{"compound": "Cu3Co", "space_group": "C2/m", "method": "r2SCAN", "formation energy from the elements [eV/atom]": 0.12}
{"compound": "ZrNbMo", "space_group": "Imma", "method": "r2SCAN+SOC", "remark": "doubtful: it includes the strain energy of another functional's geometry", "formation energy from the elements [eV/atom]": -0.08}